When tetragonal WPdPt6 [P4/mmm] is calculated with r²SCAN, the interband ε2 (3 eV) is 18 and the interband ε2 (5 eV) is 6.1. We ran r²SCAN on Ti4WRh3 [P4/mmm] and found that its interband ε2 (0.5 eV) is 53, its interband ε2 (0.75 eV) is 50, its interband ε2 (1 eV) is 39, its interband ε2 (1.25 eV) is 39, its interband ε2 (1.5 eV) is 32 and its interband ε2 (2 eV) is 22. We ran r²SCAN on tetragonal NdAg2Si2 [I4/mmm] and found that its interband ε2 (3 eV) is 14 and its interband ε2 (5 eV) is 9.6. We ran r²SCAN on orthorhombic Y3AuC [Pnma] and found that its interband ε2 (3 eV) is 8.4 and its interband ε2 (5 eV) is 6.8.